We ran DFT-HSE06 on GaZr4Si (space group I422) and found that its elastic modulus C33 is 240.9 GPa, its elastic modulus C44 is 99.88 GPa, its VRH Poisson's ratio is 0.223, its aggregate compressional wave velocity VP is 5.995 km/s, its isotropic aggregate VS is 3.582 km/s and its Debye temperature ΘD from the average sound velocity is 436.0 K.

We ran DFT (LDA) on AlY2CaO (space group P4/mmm) and found that its elastic modulus C33 is 153.0 GPa, its elastic modulus C44 is 59.07 GPa, its VRH Poisson's ratio is 0.215, its aggregate compressional wave velocity VP is 6.213 km/s, its isotropic aggregate VS is 3.743 km/s and its Debye temperature ΘD from the average sound velocity is 452.6 K.

We ran DFT-PBEsol on TlLi2AsS4 (space group I-42m) and found that its elastic modulus C33 is 33.62 GPa, its elastic modulus C44 is 11.66 GPa, its VRH Poisson's ratio is 0.301, its aggregate compressional wave velocity VP is 3.510 km/s, its isotropic aggregate VS is 1.874 km/s and its Debye temperature ΘD from the average sound velocity is 223.6 K.

We ran DFT-PBEsol on gamma-molybdenum monocarbide (space group P-6m2) and found that its elastic modulus C33 is 905.3 GPa, its elastic modulus C44 is 276.1 GPa, its VRH Poisson's ratio is 0.215, its aggregate compressional wave velocity VP is 9.058 km/s, its isotropic aggregate VS is 5.456 km/s and its Debye temperature ΘD from the average sound velocity is 829.5 K. In the lab, MoC (hexagonal) shows a Poisson's ratio of 0.204. In the lab, MoC (phase not stated) shows a Debye temperature of 620 K.

We ran DFT-PBEsol on AlTa5Si2 (space group I4/mcm) and found that its elastic modulus C33 is 376.0 GPa, its elastic modulus C44 is 139.5 GPa and its VRH Poisson's ratio is 0.232.

When AgPd2Ti2 (space group P4/mbm) is calculated with DFT-PBEsol, the elastic modulus C33 is 190.2 GPa, the elastic modulus C44 is 56.44 GPa, the VRH Poisson's ratio is 0.367, the aggregate compressional wave velocity VP is 4.972 km/s, the isotropic aggregate VS is 2.282 km/s and the Debye temperature ΘD from the average sound velocity is 304.4 K.

We ran DFT-PBEsol on ordered AlP0.5As0.5 (space group I-42d) and found that its elastic modulus C33 is 117.5 GPa, its elastic modulus C44 is 55.46 GPa, its frequency of the highest optical mode at Γ in the computed cell is 422.5 cm^-1, its VRH Poisson's ratio is 0.273, its hardness (Vickers, empirical estimate) is 6.419 GPa and its aggregate compressional wave velocity VP is 6.663 km/s.

We ran DFT-PBEsol on Ir3CuAl4 (space group P4/mmm) and found that its elastic modulus C33 is 275.6 GPa, its elastic modulus C44 is 130.3 GPa, its VRH Poisson's ratio is 0.283, its aggregate compressional wave velocity VP is 5.493 km/s, its isotropic aggregate VS is 3.023 km/s and its Debye temperature ΘD from the average sound velocity is 424.1 K.